Calculated properties

Calculations on F on O's site next to Ga on Al's site in theta-Al2O3 [C2/m] (charge 0, spin 1/2, on the Al site with 4 O at a mean 1.77 Å and the O site with 3 Al at a mean 1.83 Å, about Cs symmetry, nucleus: O with 1 Ga at 1.89 Å and 3 Al at 1.89 to 1.92 Å, 1.89 Å from the atom with the most spin) with hybrid DFT (HSE06) (remark: this charge is never the stable one) yield a smallest-magnitude principal value of the ¹⁷O hyperfine tensor of -116 MHz, an intermediate-magnitude principal value of the ¹⁷O hyperfine tensor of -116 MHz, a ¹⁷O A-tensor eigenvalue of largest magnitude of -159 MHz and a core spin-polarisation contribution to A_iso(¹⁷O) of 9.65 MHz.

With hybrid DFT (HSE06), we obtain for the Mn(Hf) defect in ordered Hf₀.₅Zr₀.₅O₂ [Pc, monoclinic] (polar orthorhombic phase, Hf and Zr in alternate (001) planes, charge 0, spin 3/2, about C1 symmetry, nucleus: O with 1 Mn at 2.00 Å, 1 Hf at 2.13 Å and 2 Zr at 2.13 to 2.31 Å, 2.0 Å from the atom with the most spin) a smallest-magnitude principal value of the ¹⁷O hyperfine tensor of -0.95 MHz, an intermediate-magnitude principal value of the ¹⁷O hyperfine tensor of -2.39 MHz, a ¹⁷O A-tensor eigenvalue of largest magnitude of 5.90 MHz and a core spin-polarisation contribution to A_iso(¹⁷O) of -2.00 MHz.

With hybrid DFT (HSE06), we obtain for the Al(Si)-V(O) associate in zircon (ZrSiO₄) (charge +2, spin 1/2, about C1 symmetry, nucleus: O with 1 Si at 1.62 Å and 2 Zr at 2.18 to 2.28 Å, 2.45 Å from the atom with the most spin) a smallest-magnitude principal value of the ¹⁷O hyperfine tensor of -1.59 MHz, an intermediate-magnitude principal value of the ¹⁷O hyperfine tensor of -2.34 MHz, a ¹⁷O A-tensor eigenvalue of largest magnitude of -9.24 MHz and a core spin-polarisation contribution to A_iso(¹⁷O) of 1.67 MHz.

With hybrid DFT (HSE06), we obtain for the Ba(Hf)-Cuᵢ associate in monoclinic HfO₂ (charge +1, spin 1, about C1 symmetry, nucleus: O with 1 O at 2.04 Å and 4 Hf at 2.14 to 2.75 Å, 4.88 Å from the atom with the most spin) a smallest-magnitude principal value of the ¹⁷O hyperfine tensor of 0.95 MHz, an intermediate-magnitude principal value of the ¹⁷O hyperfine tensor of 1.85 MHz, a ¹⁷O A-tensor eigenvalue of largest magnitude of -127 MHz and a core spin-polarisation contribution to A_iso(¹⁷O) of 36.8 MHz.